We ran r2SCAN+rVV10 on Ga3AlP4 (I-42m, tetragonal) and found that its formation energy is -0.56 eV/atom.